Simulation summary

1. orthorhombic S4 Sc4 Se1 Te1 (space group Imm2): r2SCAN atomic volume 31.9 Å³/atom
2. rhombohedral Mg1 Pb3 Se3 Te1 (space group R3m): mBEEF harmonic mean of the directional hole effective masses 0.802 m_e
3. zinc-blende GaSb (space group F-43m), at 4.5 GPa: WC computed direct gap E_g,dir 0.397 eV [expt.: GaSb (sphalerite, F-43m) at ambient pressure: band gap 0.7 eV]
4. C3IN (space group P21/m), at 1.5 GPa: HSE06+BSE binding energy of the lowest zero-momentum exciton 1.545 eV, energy of the lowest optically active exciton 3.627 eV